When Ca2SnO4 (Pbam) (+2% biaxial strain in the (100) plane) is calculated with HSE06 hybrid DFT, the calculated electronic band gap is 4.37 eV. Experiment gives unstrained Ca2SnO4 (Pbam) a band gap of 5.05 eV. When InAlTe2 (Cm) is calculated with r2SCAN meta-GGA (remark: doubtful), the harmonic mean of the directional hole effective masses is 0.522 m₀. We ran PET-OMAD-S (machine-learned potential) on Hg2Pb3SnS6 (P3m1) (remark: without LO-TO splitting) and found that its ω_max(Γ) is 224 cm-1. We ran TASK on cubic BaBiNaZn (F-43m) (fixed NaBaHgBi cell) and found that its calculated electronic band gap is 1.12 eV. We ran HSE06 hybrid DFT on monoclinic CuNbO3 (P2_1/c) (-2% (001) biaxial strain) and found that its calculated electronic band gap is 1.76 eV. In experiments on unstrained CuNbO3 (phase not stated), the band gap is 2.0 eV (approximate). We ran HSE06 hybrid DFT on PbFCl-type FNdS and found that its absorption edge at α = 10 μm⁻¹ is 2.216 eV, its optical reflectivity at a wavelength of 589 nm is 28.87 %, its real part of the complex refractive index at 589 nm is 3.318, its extinction coefficient at 589 nm is 0.117, its real part of the complex refractive index at 193 nm is 2.554 and its extinction coefficient at 193 nm is 0.407. When it is measured, the refractive index is 2.04 (at 589 nm, middle principal value). When trigonal STe5Zn6 (P3m1) is calculated with DFT-LDA, the formation enthalpy is -0.44 eV/atom. We ran AM05 on Al4BP5 (I-4m2) and found that its calculated electronic band gap is 0.91 eV.